Simulation summary

Zr2HfYP4 [P2/m, No. 10] was studied in DFT (r2SCAN), where its absorption of a small sphere in water (400 to 700 nm) equals 18 μm²/μm³ and its absorption of a small sphere in water (700 to 1350 nm) equals 12 μm²/μm³. AlCu4La2Ge3 [P-4m2, No. 115] was studied in DFT (r2SCAN), where its absorption of a small sphere in water (400 to 700 nm) equals 16 μm²/μm³ and its absorption of a small sphere in water (700 to 1350 nm) equals 7.7 μm²/μm³. Ni2CoW [I-4m2, No. 119] was studied in DFT (r2SCAN), where its absorption of a small sphere in water (400 to 700 nm) equals 6.6 μm²/μm³ and its absorption of a small sphere in water (700 to 1350 nm) equals 3.2 μm²/μm³. Within DFT (r2SCAN), Sn3GaIr4La2 [P-4m2, No. 115] is found to have an absorption of a small sphere in water (400 to 700 nm) of 17 μm²/μm³ and an absorption of a small sphere in water (700 to 1350 nm) of 5.9 μm²/μm³. Within DFT (r2SCAN), Ni6CrMg [P4/mmm, No. 123] is found to have an absorption of a small sphere in water (400 to 700 nm) of 12 μm²/μm³ and an absorption of a small sphere in water (700 to 1350 nm) of 2.7 μm²/μm³. YAsS [P4/nmm, No. 129] was studied in DFT (r2SCAN), where its absorption of a small sphere in water (400 to 700 nm) equals 25 μm²/μm³ and its absorption of a small sphere in water (700 to 1350 nm) equals 3.8 μm²/μm³. tantalum phosphide [P-6m2, No. 187] was studied in DFT (r2SCAN), where its absorption of a small sphere in water (400 to 700 nm) equals 9.9 μm²/μm³ and its absorption of a small sphere in water (700 to 1350 nm) equals 3.0 μm²/μm³. CuIr2Rh3 [P4/mmm, No. 123] was studied in DFT (r2SCAN), where its absorption of a small sphere in water (400 to 700 nm) equals 7.7 μm²/μm³ and its absorption of a small sphere in water (700 to 1350 nm) equals 1.8 μm²/μm³. Within DFT (r2SCAN), Sn4PdIr3 [P2/m, No. 10] is found to have an absorption of a small sphere in water (400 to 700 nm) of 19 μm²/μm³ and an absorption of a small sphere in water (700 to 1350 nm) of 6.8 μm²/μm³. Within DFT (r2SCAN), Au2GaSn8 [C2/m] is found to have an absorption of a small sphere in water (400 to 700 nm) of 10 μm²/μm³ and an absorption of a small sphere in water (700 to 1350 nm) of 1.7 μm²/μm³. Within DFT (r2SCAN), BiZr2S [R3m, No. 160] is found to have an absorption of a small sphere in water (400 to 700 nm) of 14 μm²/μm³ and an absorption of a small sphere in water (700 to 1350 nm) of 4.4 μm²/μm³. Within DFT (r2SCAN), Mg2Pd2In [Fdd2] is found to have an absorption of a small sphere in water (400 to 700 nm) of 19 μm²/μm³ and an absorption of a small sphere in water (700 to 1350 nm) of 4.0 μm²/μm³. Cu15Pd2Y2 [R-3m, No. 166] was studied in DFT (r2SCAN), where its absorption of a small sphere in water (400 to 700 nm) equals 18 μm²/μm³ and its absorption of a small sphere in water (700 to 1350 nm) equals 4.1 μm²/μm³. CoLaB [P4/nmm, No. 129] was studied in r²SCAN+rVV10, where its absorption of a small sphere in water (400 to 700 nm) equals 19 μm²/μm³ and its absorption of a small sphere in water (700 to 1350 nm) equals 6.7 μm²/μm³. ScBC [P6_3/mmc, No. 194] was studied in DFT (r2SCAN), where its absorption of a small sphere in water (400 to 700 nm) equals 17 μm²/μm³ and its absorption of a small sphere in water (700 to 1350 nm) equals 5.9 μm²/μm³. HfCu2 [P6/mmm] was studied in DFT (r2SCAN), where its absorption of a small sphere in water (400 to 700 nm) equals 17 μm²/μm³ and its absorption of a small sphere in water (700 to 1350 nm) equals 4.2 μm²/μm³.